Computed values

PBEsol predicts that ordered Ga0.5Al0.25In0.25As0.75Sb0.25 (Pmm2) (-1.5% (010) biaxial strain) has a lattice constant a of 4.080 Å, a unit-cell edge length b of 8.429 Å, a unit-cell parameter c of 5.790 Å, a ρ of 5.235 g/cc, an average nearest-neighbour interatomic distance of 2.499 Å and a shortest center-to-vertex distance in the Al coordination polyhedron of 2.460 Å.
PET-OMat-S (machine-learned potential) predicts that tetragonal BaO3Ti (P4mm) has a lowest Γ-point phonon frequency excluding acoustic modes (imaginary reported as negative) of -143.4 cm-1.